Calculated properties

CdTe (F-43m) with I replacing 6.25% of the Te atoms (9.0×10²⁰ cm⁻³), regular array of uncharged dopant atoms, r2SCAN+rVV10-optimized cell of the undoped host, spin-orbit effects omitted
functional: HSE06 on r²SCAN geometries
remark: not checked against measurements
shift of the valence band edge on doping (aligned at the host's cores): -0.106 eV
spectral weight kept by the valence band edge: 95 %
share of the valence band edge on I: 1.6 %
shift of the conduction band edge on doping (aligned at the host's cores): -0.144 eV
spectral weight kept by the conduction band edge: 99 %
share of the conduction band edge on I: 2.0 %

4H-SiC (P63mc) with O on 2.78% of the Si sites (1.3×10²¹ cm⁻³), periodic array of neutral dopants, site beside 4 C (hexagonal), at the undoped r2SCAN lattice, site symmetry m, no spin-orbit coupling
functional: LAK on r²SCAN geometries
remark: not checked against measurements; another form is close in energy, and other methods may prefer it
shift of the valence band edge on doping (aligned at the host's cores): 0.063 eV
spectral weight kept by the valence band edge: 81 %
share of the valence band edge on O: 7.5 %
spin splitting of the valence band edge (minority minus majority): 0.043 eV
shift of the conduction band edge on doping (aligned at the host's cores): 0.160 eV
spectral weight kept by the conduction band edge: 87 %

C2/m β-Ga<sub>2</sub>O<sub>3</sub> with 8.33% V-for-Ga substitution (3.2×10²¹ dopants per cm³), uncharged dopants in a regular array, each next to 6 oxygen atoms, r2SCAN lattice as before doping, SOC ignored
functional: HSE06 on r²SCAN geometries
remark: not checked against measurements
shift of the valence band edge on doping (aligned at the host's cores): -0.019 eV
spectral weight kept by the valence band edge: 98 %
share of the valence band edge on V: 0.3 %
spin splitting of the valence band edge (minority minus majority): 0.007 eV
shift of the conduction band edge on doping (aligned at the host's cores): 0.229 eV
spectral weight kept by the conduction band edge: 96 %

c-SrTiO<sub>3</sub>:Hf (Pm-3m) with Hf_Ti on 12.5% of Ti sites, 2.1×10²¹ cm⁻³, periodically doped with neutral impurities, r2SCAN cell parameters from before doping, excluding SOC
functional: LAK on r²SCAN geometries
remark: not checked against measurements; forms that distort the whole host were lower
shift of the valence band edge on doping (aligned at the host's cores): -0.051 eV
spectral weight kept by the valence band edge: 100 %
share of the valence band edge on Hf: 0.0 %
shift of the conduction band edge on doping (aligned at the host's cores): 0.054 eV
spectral weight kept by the conduction band edge: 71 %
share of the conduction band edge on Hf: 0.4 %